DFT results

## Ba₃N₃Si (#148)
MACE-MPA-0+D3(BJ) (machine-learned potential) results
softest optical mode frequency at q = 0 (negative if unstable): 60.06 cm⁻¹